First-principles data

Within GFN1-xTB (tight binding), Mo2S3Se in Pmn21 (-1.5% biaxial strain in the (010) plane) (remark: doubtful: it relaxed to a cell whose proportions differ from the given one's by over 8%) is found to have an elastic strain energy of 4.802 meV/atom and an average in-plane stress (tensile positive) of -2.835 GPa.
AlB2-type YB$_{2}$ in No. 191 ((0001) in-plane biaxial strain of +0.8%) was studied in PET-OMat-S (machine-learned potential), where its elastic strain energy equals 1.632 meV/atom and its average in-plane stress (tensile positive) equals 2.597 GPa.
Within SevenNet-l3i5 (machine-learned potential), Sc2In3AlN6 in Fmmm (+1.5% shear strain between [010] and [001]) is found to have an elastic strain energy of 0.831 meV/atom and a shear stress component of 1.490 GPa.
Within CHGNet 0.3.0 (machine-learned potential), 2H-CuAlO$_{2}$ in No. 194 (under uniaxial strain of -4.5% in the [0001] direction, other dimensions fixed) is found to have an elastic strain energy of 33.46 meV/atom and an axial stress under uniaxial loading (tensile positive) of -25.30 GPa.
trigonal ordered GaP$_{0.5}$As$_{0.5}$ in No. 156 (+0.8% strain applied along the [0001] axis) was studied in GFN1-xTB (tight binding), where its elastic strain energy equals 0.557 meV/atom and its axial stress under uniaxial loading (tensile positive) equals 0.947 GPa.
monoclinic Ge$_{2}$Sb$_{2}$Se$_{5}$ in No. 8 ((010) in-plane biaxial strain of -0.8%) was studied in MACE-MPA-0 (machine-learned potential), where its elastic strain energy equals -2.726 meV/atom and its average in-plane stress (tensile positive) equals -0.265 GPa.
Within PET-OMAD-S (machine-learned potential), monoclinic In$_{2}$ScAlN$_{4}$ in No. 6 ((100) in-plane biaxial strain of +1%) is found to have an elastic strain energy of 2.423 meV/atom and an average in-plane stress (tensile positive) of 2.731 GPa.
Within LAK, rhombohedral MgGeN$_{2}$ in No. 160 ((0001) in-plane biaxial strain of -2%) is found to have an elastic strain energy of 11.67 meV/atom and an average in-plane stress (tensile positive) of -7.817 GPa.
Within DFT-PBE, wurtzite InSb ((11$\bar{2}$0) in-plane biaxial strain of -0.5%) is found to have an elastic strain energy of 0.380 meV/atom and an average in-plane stress (tensile positive) of -0.348 GPa.
Within DFT-PBEsol, a 2D sheet of Sb$_{2}$SeTe$_{2}$ (biaxial in-plane strain ε = +1.5%) is found to have an elastic strain energy of 3.275 meV/atom and a mean normal membrane stress (tension positive) of 1.175 N/m.
Within DFT-PBEsol, rock-salt CsCl in No. 225 ((001) in-plane biaxial strain of -2%) is found to have an elastic strain energy of 4.666 meV/atom and an average in-plane stress (tensile positive) of -0.893 GPa.
Within EAM (force field), orthorhombic TaMo$_{5}$ in No. 65 ((001) in-plane biaxial strain of +1%) is found to have an elastic strain energy of 4.361 meV/atom and an average in-plane stress (tensile positive) of 4.340 GPa.
Within PBE+D3(BJ), CdZnSSe in P3m1 (+2.4% biaxial strain in the (0001) plane, other dimensions held) is found to have an elastic strain energy of 11.00 meV/atom and an average in-plane stress (tensile positive) of 2.966 GPa.
orthorhombic IrCo$_{2}$ in No. 71 (under biaxial strain of +4.5% in the (010) plane, other dimensions fixed) was studied in PET-OMat-S (machine-learned potential), where its elastic strain energy equals 48.97 meV/atom and its average in-plane stress (tensile positive) equals 14.05 GPa.
Zn2AsBr in R3m (+1.5% shear strain between [0001] and [1-100]) was studied in AM05, where its elastic strain energy equals 0.101 meV/atom and its shear stress component equals 0.046 GPa.
Within DFT-PBE, orthorhombic-II HfO$_{2}$ ((100) in-plane biaxial strain of -0.75%) is found to have an elastic strain energy of 1.351 meV/atom and an average in-plane stress (tensile positive) of -2.798 GPa.